Within r2SCAN+rVV10, C20H12Cl2N2Pd [P-1] is found to have a distance to the next valence band of 0.00 eV.
Fr3B12H12Cl [R-3m] was studied in DFT-r2SCAN, where its distance to the next valence band equals 0.00 eV.
SrB4S7 [Pmn21] was studied in DFT-r2SCAN, where its distance to the next valence band equals 0.00 eV.
IrLiCs2Cl6 [P-3m1] was studied in r2SCAN+rVV10, where its distance to the next valence band equals 0.00 eV.
Within r2SCAN+rVV10, C4H8GeO8 [P21/c] is found to have a distance to the next valence band of 0.00 eV.
AcNaFr2Cl6 [Fm-3m] was studied in r2SCAN+rVV10, where its distance to the next valence band equals 0.00 eV.
Zn2SiO4 phase IV was studied in DFT-r2SCAN, where its distance to the next valence band equals 0.00 eV.
Ge2TeS [P21/m] was studied in DFT-r2SCAN, where its distance to the next valence band equals 0.56 eV.
Within DFT-r2SCAN, Mg2SnNb2O8 [C2/c] is found to have a distance to the next valence band of 0.11 eV.
Cs3CdNO3I4 [Pnma] was studied in r2SCAN+rVV10, where its distance to the next valence band equals 0.00 eV.
Within r2SCAN+rVV10, BaSeHI [C2/m] is found to have a distance to the next valence band of 0.15 eV.
Within r2SCAN+rVV10, HgC12N6H8Br2 [P-1] is found to have a distance to the next valence band of 0.33 eV.
Within r2SCAN+rVV10, C6HOF5 [P21/c] is found to have a distance to the next valence band of 0.00 eV.
GaLiSeS [Cc] was studied in DFT-r2SCAN, where its distance to the next valence band equals 0.16 eV.
Within r2SCAN+rVV10, C4H14N2O16Se6Zn2 [P-1] is found to have a distance to the next valence band of 0.01 eV.
CaYPS [R3m] was studied in DFT-r2SCAN, where its distance to the next valence band equals 0.00 eV.
Within DFT-r2SCAN, Ba5Ta2O11 [C2/c] is found to have a distance to the next valence band of 0.00 eV.
Ta2Rb4S11 [Pca21] was studied in r2SCAN+rVV10, where its distance to the next valence band equals 0.00 eV.
Within DFT-r2SCAN, calcium zincate (CaZn2(OH)6·2H2O) is found to have a distance to the next valence band of 0.00 eV.
Within r2SCAN+rVV10, TlCdTeBr [P3m1] is found to have a distance to the next valence band of 0.13 eV.
Within DFT-r2SCAN, Zn2SnSiAs4 [I-42m] is found to have a distance to the next valence band of 0.00 eV.
Within DFT-r2SCAN, NaBiWO8Se [I-4] is found to have a distance to the next valence band of 0.26 eV.
CsTl3In2Cl6 [C2/m] was studied in r2SCAN+rVV10, where its distance to the next valence band equals 0.20 eV.
SrK2AsS4 [P1] was studied in r2SCAN+rVV10, where its distance to the next valence band equals 0.06 eV.
Tutton salt Tl2Mg(SO4)2·6H2O was studied in DFT-r2SCAN, where its distance to the next valence band equals 0.00 eV.
langasite-type TaAl3Sr3Si2O14 was studied in DFT-r2SCAN, where its distance to the next valence band equals 0.03 eV.
Within DFT-r2SCAN, FrAlO2 [Fd-3m] is found to have a distance to the next valence band of 0.00 eV.
double perovskite AlNaK2H6 was studied in DFT-r2SCAN, where its distance to the next valence band equals 1.28 eV.
Within r2SCAN+rVV10, AgB2PO6 [C2/c] is found to have a distance to the next valence band of 0.75 eV.
CaZn3(CO3)4 [R32] was studied in DFT-r2SCAN, where its distance to the next valence band equals 0.23 eV.
Bi2BaS4 [P-6] was studied in r2SCAN+rVV10, where its distance to the next valence band equals 0.00 eV.
Within r2SCAN+rVV10, C13H9BrF3N [P21/m] is found to have a distance to the next valence band of 0.17 eV.